PET-OMAD-S (machine-learned potential) predicts that 3R-AgAlO2 (3 GPa) has a bulk modulus B of 179 GPa. DFT-r2SCAN predicts that Ag3 S1 Se3 V1 (space group R3m, no. 160) has an average volume per atom of 28.5 Å³/atom. r²SCAN-L predicts that Ba2 S4 Sn1 (space group Ama2, no. 40) has an E_f of -1.64 eV per atom. vdW-DF3-opt2 gives Mg1 Sn1 (space group Pm-3m, no. 221) an E_f of -0.11 eV per atom.